aqueous cleavage of the Ge-H bond of GeH3-H by HF2⁻ with NH4⁺, direct reaction with 1 M pre-associated etchant without forming an adduct, 3 extra explicit solvent waters by LC-ωPBE-D3(BJ)/SMD//B3LYP-D4 (remark: this method missed its lab check) => G(reactant complex) − G(separated reactants) at 25 °C 28.5 kJ mol⁻¹, relative Gibbs free energy of the TS for Ge–F formation, Ge–H cleavage and H transfer at 25 °C (separated reactants = 0) 130.9 kJ mol⁻¹, G(product complex) − G(separated reactants) at 25 °C 20.4 kJ mol⁻¹
aqueous oxidation of the Si-P bond of SiH2(OH)-PH2 (a cluster model of phosphorus-doped silicon) by H2SO5, microsolvated with 3 more H2O, 1 mol/L etchant, pre-formed etchant complex, alternative route, oxidation in several steps by ωB97M-V/C-PCM//B3LYP-D4 (remark: this method missed its lab check) => overall free-energy barrier ΔG‡ (25 °C, largest climb from the reactants or any earlier minimum) 89.1 kJ mol⁻¹
aqueous reaction of HF with NbO(OH)2-NHNbO(OH)2 (a model cluster for the oxidised surface of niobium nitride) that breaks the Nb–N bond, 3 additional explicit water molecules, 1 M etchant, pathway in which the metal first binds the incoming group by PBE0-D3(BJ)/SMD//B3LYP-D4 (remark: this method missed its lab check; the change with temperature is unreliable; the metal has fewer neighbors than in many solids, so may react far more easily than its film; the metal may hold too few waters; ωB97M-V's barriers on metals are below measured ones; forms with a further bridge, which can be much lower, were left out) => lg(k/s⁻¹) per bond from Eyring theory at 80 °C and c(etchant) = 1 mol/L 8.9
Cu_6 on hydroxylated monoclinic HfO2(-111), terminal OH density 2.3 nm⁻², bridging OH density 2.3 nm⁻², lowest-energy isomer identified, without surface reaction by DFT (PBEsol) (remark: the same calculation in r2SCAN+rVV10 missed its lab check) => binding energy per atom relative to isolated adatoms (positive = bound) 1.28 eV